* Bi3Ba6S2 in I4/mmm: r²SCAN density of states N(E) averaged over approximately EF ± 0.4 eV 0.453 states/eV per atom, elastic tensor component C11 52.43 GPa, elastic tensor component C12 16.75 GPa, elastic tensor component C13 17.09 GPa, elastic tensor component C33 40.40 GPa, elastic tensor component C44 -6.27 GPa
* RuMo5Ge2 in P-4m2: MACE-MPA-0 (machine-learned potential) elastic tensor component C44 71.03 GPa, νH 0.373, polycrystalline longitudinal elastic wave velocity vl 6.177 km/s, transverse sound velocity vt of the polycrystalline aggregate 2.778 km/s, Debye temperature ΘD from the average sound velocity 377.4 K
* K3RbZnP2 in R3m: HSE theoretical VBM–CBM gap 1.56 eV
* Hf4AlC2Se in P-6m2: GGA-PBEsol heat of formation -1.00 eV per atom
* ScInS2 in R-3m: PET-MAD-S 1.6 (machine-learned potential) heat of formation -1.53 eV per atom
* Fe3Ge2 in R-3m, uud spin arrangement: r²SCAN density of states N(E) averaged over approximately EF ± 0.2 eV 0.654 states/eV per atom, spin polarization ratio near the Fermi energy -8.62 %, largest single-site spin moment (m_max) 2.482 μ_B
* PbLa2I2 in R-3m, ε_biax = +0.5% in the (001) plane: r²SCAN+rVV10 theoretical minimum direct band gap 0.619 eV
* PbFeCu in P4/nmm: HSE net magnetization 0.95 μB/atom
* CdPb6Se7 in I4/mmm: LDA (remark: doubtful: it includes the strain energy of another functional's geometry) heat of formation -0.55 eV per atom
* NbVSr2O6 in C2/m, AFM, alternating (010) planes: GGA-PBEsol net magnetization 0.00 μB/atom
* Al2SnGeO7 in Cm: GGA-PBEsol heat of formation -2.28 eV per atom
* Al2CrNb3Ge2 in P3m1: PET-OMat-S (machine-learned potential) (remark: not the ground state) lowest optical phonon frequency at Γ (imaginary shown as negative) 27.61 cm^-1